Ge5SnSiC5 (#6) by PET-OMat-S (machine-learned potential) -> ΘD (elastic) 491.2 K